- LaSbSc$_{2}$O$_{6}$ in R32: GW (G0W0 from PBE) computed smallest direct gap 1.757 eV
- SiSSe in P3m1, at the lattice parameters of GeSSe: DFT-HSE06 computed smallest direct gap 2.137 eV